ferroelectric lithium metaniobate (R3c), under biaxial strain of +1% in the (112̄0) plane by LDA → calculated bandgap energy 3.57 eV [lab value: unstrained LiNbO3 (ferroelectric, R3c): optical gap = 3.78 eV (direct, optical absorption)]
HCl (hydrogen chloride) (P6₃mc) by PBEsol → lowest zone-centre optic mode frequency (negative when imaginary) -230.0 1/cm
TaWRu3 (Cmcm) by HSE06 (remark: without LO-TO splitting) → highest phonon wavenumber at q = 0 (without LO–TO splitting) 274 1/cm
Sr₃La₃P₃TeSe₂ (Cm) by PBEsol (remark: doubtful) → conduction-band effective mass 0.36 m_e
BeCdSSe (Pmm2) by PET-OMAD-S (machine-learned potential) → incompressibility 68 GPa
CoPd₂In₂ (P3m1) by PBEsol (remark: without LO-TO splitting) → highest phonon wavenumber at q = 0 (without LO–TO splitting) 222 1/cm
Sr3CaAu4P4 (C2/m) by PET-OMat-S (machine-learned potential) → enthalpy of formation -0.91 eV per atom
half-Heusler HfPtGe by DD-PBE0 → calculated minimum direct band gap 1.581 eV
BeCdZn₂S₄ (I4̄2m) by LDA → atomic volume 18.4 Å³ per atom
LuAu₂AgGa₂ (P3̄m1) by r²SCAN+D3(BJ)+SOC → electronic DOS in a window of about ±0.2 eV centered on the Fermi energy 0.373 states/eV per atom
Ti4GaSi (I422) by r²SCAN → phonon resistivity ρph perpendicular to c at T = 300 K 51.11 μΩ-cm, c-axis resistivity due to electron-phonon scattering at 300 K 19.39 μΩ-cm, total EPC strength λ 0.340, mean free path of electrons at 300 K 4.379 nm
SrCuGe (P6₃/mmc) by r²SCAN → enthalpy of formation -0.47 eV per atom
Hf₃VP₄ (P3m1), using the Hf₃TiP₄ cell parameters by r²SCAN (remark: without LO-TO splitting) → highest phonon wavenumber at q = 0 (without LO–TO splitting) 375 1/cm
Zn5S2Se2Te (R3m), +3% biaxial strain in the (10-10) plane by HSE12+SOC → calculated bandgap energy 0.91 eV
Pt₃Au₆ZnHg₂ (Cmm2) by HSEsol → electronic DOS in a window of about ±0.4 eV centered on the Fermi energy 0.247 states/eV per atom
CdAg₆Al (P4/mmm) by r²SCAN → phonon resistivity ρph perpendicular to c at T = 300 K 6.154 μΩ-cm, c-axis resistivity due to electron-phonon scattering at 300 K 5.303 μΩ-cm, total EPC strength λ 0.313, mean free path of electrons at 300 K 17.74 nm